First-principles data

Ta-Nb-Ir-Al compound TaNbIr₄Al₆ (I4/mmm) / DFT (r2SCAN) / ΔH_f -0.8 eV/atom
NbRhNi (I4mm) / revTPSS (remark: doubtful: it includes the strain energy of another functional's geometry) / ΔH_f -0.3 eV/atom
nickel disilicide (P4/mmm) / PET-OMat-S (machine-learned potential) / ΔH_f -0.2 eV/atom; vs measured: NiSi2 (Fm-3m): formation enthalpy -87 kJ/mol
Pd-Cu-Sn compound Pd₂CuSn (P4/mmm) / DFT (LDA) / ΔH_f -0.4 eV/atom
V2CuRuNi2Ga2 (C222) / DFT-PBEsol / ΔH_f -0.3 eV/atom
Ra2ZnSeO6 (Fm-3m) / DFT (r2SCAN) / ΔH_f -1.8 eV/atom
SrCdSSe (R3m) / PET-OMat-S+D3(BJ) (machine-learned potential) / ΔH_f -1.3 eV/atom
Ca2Au3Si (Pmm2) / DFT-PBEsol / ΔH_f -0.7 eV/atom
magnesium beryllium zinc sulfide (MgBeZn₂S₄) (P3m1) / DFT-PBEsol / ΔH_f -1.0 eV/atom
KCdSbBr₃Cl₃ (P1) / DFT (r2SCAN) / ΔH_f -1.3 eV/atom
Rb4Au4SeS3 (Imm2) / DFT-PBEsol / ΔH_f -0.7 eV/atom
KYIn₂I₃Cl₃ (P1) / BEEF-vdW / ΔH_f -1.6 eV/atom